First-principles data

We ran transition-state theory on optB88-vdW//r2SCAN+rVV10 on SiCl4 adsorbed on amorphous SiO2 with 4.1 OH per nm² (1.45 nm² cell, gas at 10 Pa) (remark: not checked against measurements; one patch of a glass that a learned potential made; the reference surface relaxed to a lower form; the slab has a lower form) and found that its log10 of the equilibrium fractional coverage by the intact molecule, ignoring reactions (250 °C) is -5.0.
When MoO2Cl2 adsorbed on a full inhibitor layer of bis(dimethylamino)dimethylsilane (bound by SiMe2(NMe2)2 + H* → SiC4H12N* + C2H7N; 2.0 per nm²) on OH- and NH-terminated β-Si3N4(0001) (6.0 OH/nm², 6.0 NH/nm²) (surface cell area 1.50 nm², p = 10 Pa) is calculated with transition-state theory on HSE06-D3(BJ)//r2SCAN+rVV10 (remark: not checked against measurements; the slab has a lower form; with estimated vibrations), the log10 of the equilibrium fractional coverage by the intact molecule, ignoring reactions (400 °C) is -9.5.
When (1-ethyl-1,4-cyclohexadiene)(ethylbenzene)ruthenium adsorbed on a full inhibitor layer of (dimethylamino)trimethylsilane (bound by SiMe3(NMe2) → SiC5H14N* + ½ H2; 1.9 per nm²) on clean (0001) facet of Ru (surface cell area 1.57 nm², p = 10 Pa) is calculated with transition-state theory on optB88-vdW//r2SCAN+rVV10 (remark: not checked against measurements; with estimated vibrations), the log10 of the equilibrium fractional coverage by the intact molecule, ignoring reactions (250 °C) is -9.4.
We ran transition-state theory on rev-vdW-DF2//r2SCAN+rVV10 on tetrakis(dimethylamido)zirconium adsorbed on a full inhibitor layer of butanethiol (bound by BuSH → C4H9* + S* + ½ H2; 2.7 per nm²) on clean (110) facet of W (surface cell area 1.48 nm², p = 10 Pa) (remark: not checked against measurements; with estimated vibrations) and found that its log10 of the equilibrium fractional coverage by the intact molecule, ignoring reactions (250 °C) is -11.0.